- lanthanum ruthenium iodide La<sub>3</sub>RuI<sub>3</sub> [P-31m, No. 162]: r²SCAN+rVV10 volumetric mass density 5.71 g cm⁻³, cohesive energy (E<sub>coh</sub>) 4.50 eV/atom, density of states at the Fermi level 0.689 per eV per atom